When C_i in cubic diamond (carbon) (net spin 1 μB at charge -1 and 0 μB at charge -2, in a metastable form at charge -1) is calculated with HISS, the configuration-coordinate difference ΔQ between the q = -1 and q = -2 equilibrium geometries is 0.28 amu^½ Å and the ΔR_max between charge states -1 and -2 is 0.03 Å.